Within PBEsol, Cd on the Sn site in Ga<sub>2</sub>SnY<sub>5</sub> [Fmmm] (1 in 4) (remark: doubtful: it relaxed to a cell whose proportions differ from the given one's by over 8%) is found to have a DOS near E<sub>F</sub> (about ±0.4 eV) of 1.107 states/eV per atom.